r2SCAN+D3(BJ) run on W2SeTe3 in Pm, +1.5% uniaxial strain along [010] finished: lattice constant a = 6.172 Å, lattice constant b = 3.488 Å, lattice constant c = 13.97 Å, density = 9.173 g/cm³, mean distance to the nearest neighbour = 2.681 Å, shortest distance from Se to its first shell of neighbours = 2.521 Å
TPSS run on monoclinic ordered Hf0.5Zr0.5SnO4 in P2 finished: electron effective mass = 0.40 electron masses
DFT-PBE run on tetragonal Hf2ScCsO6 in P4/mmm finished: lowest optical phonon at the zone centre (negative if imaginary) = -263.7 cm⁻¹
PET-OMAD-S (machine-learned potential) run on Sn3C2Ge in I-4m2, +2% uniaxial strain along [110] finished: energy relative to the unstrained cell = 2.407 meV/atom, uniaxial stress, positive in tension = 1.987 GPa
DFT (LDA) run on orthorhombic barium titanate, +2.4% biaxial strain parallel to (001) finished: calculated smallest direct gap = 2.317 eV; vs experiment: unstrained BaTiO3 (tetragonal, P4mm): smallest direct gap 3.13 eV (single crystal, 298 K, from k^2 extrapolation, optical absorption edge)
rev-vdW-DF2 run on Al2B2N3As in Pmm2 finished: hole mass (harmonic mean over directions) = 0.671 m_e
optB88-vdW run on B2 cobalt aluminide finished: bulk modulus = 176 GPa; vs experiment: bulk modulus 162 GPa (CsCl type)
SevenNet-l3i5 (machine-learned potential) run on tetragonal Ga2CdGeN4 in I-4 (remark: without LO-TO splitting) finished: highest zone-center phonon = 656 cm⁻¹
PET-OMat-S (machine-learned potential) run on monoclinic Mo2NbTi in C2/m finished: volume = 16.5 Å³ per atom
DFT-PBE run on orthorhombic InAgSeS in I2_12_12_1 finished: lattice constant a = 5.986 Å, lattice constant b = 6.102 Å, lattice constant c = 11.78 Å, density = 5.152 g/cm³, mean distance to the nearest neighbour = 2.558 Å
HSE06@PBE run on tetragonal cadmium orthosilicate in I4/mmm, at the lattice parameters of Mg2SiO4 finished: calculated smallest direct gap = 4.696 eV
DFT-PBEsol run on rutile-type silica, at p = 9 GPa finished: enthalpy relative to the P3121 structure = -163.6 meV/atom